Computed values

r²SCAN+rVV10//rev-vdW-DF2 gives CCHCHCHC/Ir(211) (remark: the same calculation in rev-vdW-DF2 missed its lab check) a formation energy (against CH4(g) and H2(g)) of 4.76 eV. rev-vdW-DF2//r²SCAN+rVV10 predicts that the reaction PhNMe2 → C8H10N* + H* (by C-H scission; PhNMe2 = N,N-dimethylaniline) on clean (0001) facet of Ru (A = 1.01 nm² per cell) (remark: r2SCAN+rVV10 missed its lab check on barriers) has an activation barrier (from the adsorbed state) of 0.73 eV and a transition-state energy (relative to the separated reactants) of -2.39 eV.